DFT results

crystal & symmetry & theory & width of the hyperbolic energy window [eV] & CIE 1976 a,b chroma & lightness in CIE L*a*b* colour space & color coordinate a* & CIELAB yellow-blue coordinate b* & minimum plasma energy over polarizations [eV] \\
\hline
Y2SbSe & R-3m, No. 166 & r2SCAN & 0.00 & 6 & 60 & -1 & -6 & 4.32 \\
CaPd4Te2 & P42/mnm, No. 136 & r2SCAN & 0.40 & 4 & 75 & 3 & 3 & 1.68 \\
Zr32C31 & Pm-3m & r2SCAN & 0.00 & 6 & 72.2 & 0.00 & 6 & 2.23 \\
Pd12Cu6Sb & R-3, No. 148 & r²SCAN+rVV10 & 0.00 & 5 & 82 & 0.00 & 5 & 3.63 \\
Rh2Sn & Pnma & r2SCAN & 0.00 & 6 & 80 & 2 & 5 & 2.17 \\
HfTiZnN & Cmcm, No. 63 & r2SCAN & 0.00 & 7 & 79 & -4 & 6 & 2.78 \\
Pt5InP & P4/mmm & r2SCAN & 0.00 & 0.0 & 81 & 0.00 & 0.0 & 3.24 \\
Y4HgTe3 & R-3m, No. 166 & r²SCAN+rVV10 & 0.00 & 22 & 65 & 10 & 20 & 3.24 \\
Hf2Sb3Te & Pnnm, No. 58 & r²SCAN+rVV10 & 0.00 & 1 & 76 & 0.00 & 1 & 1.76 \\
Ti2Si & I4/mcm, No. 140 & r2SCAN & 0.00 & 3 & 77 & 3 & 0.0 & 2.58 \\
Ti2Ge & P-62m, No. 189 & r²SCAN+rVV10 & 0.00 & 10 & 73 & 10 & 2 & 1.66 \\
Sr2Au3As & Imm2, No. 44 & r²SCAN+rVV10 & 0.38 & 7 & 73 & -5 & -5 & 0.88 \\